Computed values

| formula | case | functional | remark | standard Gibbs energy change at 25 °C [kJ/mol] |
|---|---|---|---|---|
| aqueous conversion of [Ca(HO2)(H2O)6]⁺ (distorted dodecahedral, singlet, ligand bound by 1 O and 1 OH, protonated at coordinated O) to [Ca(HO2)(H2O)7]⁺ (square antiprismatic, singlet, ligand bound by 1 OH, protonated at coordinated O) | balanced by liquid water; ligand, in any protonation state: peroxide | LC-ωPBE-D3(BJ)/SMD//B3LYP-D4 with no outer waters | not checked against measurements | 10.8 |
| the aqueous conversion of [Cr(C2H4NO2)(H2O)4]²⁺ (octahedral, quartet, ligand bound by 1 amine N and 1 carboxyl O) to [Cr(C2H5NO2)(OH)(H2O)4]²⁺ (octahedral, quartet, ligand bound by 1 carboxyl O, protonated at amine N) | balanced by liquid water; ligand, in any protonation state: glycinate | ωB97M-V/SMD//B3LYP-D4 with no outer waters | not checked against measurements | 7.7 |
| the aqueous conversion of [Al(C4H4O6)(H2O)4]⁺ (octahedral, singlet, ligand bound by 1 alcohol O and 1 carboxyl O, protonated at alcohol O and carboxyl O) to [Al(C4H4O6)(H2O)5]⁺ (octahedral, singlet, ligand bound by 1 carboxyl O, protonated at alcohol O ×2) | balanced by liquid water; ligand, in any protonation state: L-tartrate | PBE0-D3(BJ)/SMD//B3LYP-D4 with no outer waters | not checked against measurements | 19.6 |
| aqueous conversion of [Ca(C3H2O4)(H2O)7] (square antiprismatic, singlet, ligand bound by 1 carboxyl O) to [Ca(C3H2O4)(H2O)5] (pentagonal bipyramidal, singlet, ligand bound by 2 carboxyl O) | balanced by liquid water; ligand, in any protonation state: malonate | r²SCAN-D4/SMD//B3LYP-D4 with no outer waters | not checked against measurements | -3.0 |